Calculated properties

* atomic nitrogen on Ru(0001) precovered with a monolayer of H at fcc hollow sites, coverage 0.99 per nm²: RPBE (remark: at best metastable, as a reacted form is lower in r2SCAN+rVV10; a bond of the surface opens) shortest N(adsorbate)-Ru(surface) bond length 1.96 Å